1. Ga7PAs4Sb2 [Cm], neutral Sb-on-As antisite (site 2 of 4), 42-atom cell: DFT-r2SCAN mean outward shift of the defect site's first shell of neighbours 0.133 Å, largest shift of a host atom 0.170 Å
2. MgSc2O4 [Fd-3m, cubic], neutral O monovacancy, 28 atoms/cell: DFT-PBEsol mean outward shift of the defect site's first shell of neighbours 0.006 Å, largest shift of a host atom 0.087 Å
3. Ta2O5 [Cmmm], neutral O vacancy (site 3 of 3), 28-atom cell: DFT-PBEsol mean outward shift of the defect site's first shell of neighbours -0.203 Å, largest shift of a host atom 0.204 Å
4. Ga5InN6 [P3m1, trigonal], neutral N monovacancy (site 5 of 6), 36 atoms/cell: DFT-PBE mean outward shift of the defect site's first shell of neighbours -0.064 Å, largest shift of a host atom 0.260 Å
5. W3MoS4Te4 [Pm], neutral S vacancy (site 4 of 4), 24-atom cell: r2SCAN+D3(BJ) mean outward shift of the defect site's first shell of neighbours -0.009 Å, largest shift of a host atom 0.088 Å
6. MoNbB4 [P6/mmm, hexagonal], neutral Nb monovacancy, 24 atoms/cell: DFT-PBEsol mean outward shift of the defect site's first shell of neighbours -0.043 Å, largest shift of a host atom 0.043 Å
7. Ba2TiSnO6 [Fm-3m], neutral O vacancy, 30-atom cell: DFT (LDA) mean outward shift of the defect site's first shell of neighbours -0.002 Å, largest shift of a host atom 0.244 Å
8. Cs4I3Br [Im-3m, cubic], neutral antisite I on the Br sublattice, 32 atoms/cell: DFT-PBE mean outward shift of the defect site's first shell of neighbours 0.070 Å, largest shift of a host atom 0.070 Å